hydroxylated α-cristobalite SiO2(101) (single silanols, 4.9 OH/nm²), reaction Y-O-H* + InMe3 → Y-O-InMe2* + CH4 (next cycle's ligand exchange; following O-H* + YCp3 → O-Y(C5H5)2* + CpH and then O-Y(C5H5)2* + H2O → O-Y(C5H5)(OH)* + CpH and then O-Y(C5H5)(OH)* + H2O → O-Y(OH)2* + CpH; the grafted Y is bonded to three O and one OH of the surface), in-plane supercell area of 1.63 nm² / r2SCAN+rVV10 (remark: a surface group had already gained or lost an atom, unlike in the equation; the reference surface relaxed to a lower form; the starting fragment isn't quite the equation's; charges from the smooth valence density) / Bader charge of the reacting O atom at the transition state: -1.32 e / Bader charge of the reacting H atom at the transition state: 0.45 e / Bader charge of the reacting In atom at the transition state: 1.42 e / Bader charge of the reacting C atom at the transition state: -0.34 e